Simulation summary

Calculations on amorphous La2O3-Ta2O5-HfO2-PbO (33.3 mol% HfO2, 19 mol% Ta2O5 and 7.9 mol% PbO, balance La2O3) with r2SCAN+rVV10 (remark: a learned potential made the glass) yield a mass density (ρ) of 7.470 g/cm3, a Young's modulus of elasticity of 91.5 GPa, an average cation coordination number of 6.51, a mean bond length of 2.306 Å and an energy of formation ΔEf of -3.51 eV per atom.

With r²SCAN, we obtain for amorphous Ti64Y36 (remark: a learned potential made the glass) a mass density (ρ) of 4.561 g/cm3, a mean coordination number (MCN) of 11.8, a mean bond length of 3.142 Å and an energy of formation ΔEf of 0.209 eV per atom.

Calculations on amorphous Ge37Te63 with r2SCAN+rVV10 (remark: a learned potential made the glass) yield a mass density (ρ) of 5.430 g/cm3, a Young's modulus of elasticity of 23.4 GPa, a mean coordination number (MCN) of 2.81, a mean bond length of 2.702 Å and an energy of formation ΔEf of 0.0585 eV per atom.

Calculations on amorphous SiO2-Al2O3-Y2O3-ZrO2 (12.3 mol% ZrO2, 11.7 mol% Al2O3 and 11 mol% Y2O3, balance SiO2) with r2SCAN+rVV10 (remark: a learned potential made the glass) yield a mass density (ρ) of 3.294 g/cm3, a Young's modulus of elasticity of 88.1 GPa, an average cation coordination number of 4.71, a mean bond length of 1.885 Å and an energy of formation ΔEf of -3.22 eV per atom.